{"formula": "Ga dangling bond (backed by two As and one O) with added F near the interface of Al2O3 on Ga-terminated GaAs(001)", "case": "0.5 Å into the GaAs from interface 2, the lower cation-terminated (001) face of GaAs against Al2O3", "xc": "DFT-r2SCAN", "remark": "one site in one model; shallow levels aren't counted; a lower structure may be missing", "stable charge state across the GaAs band gap [e]": 0.00}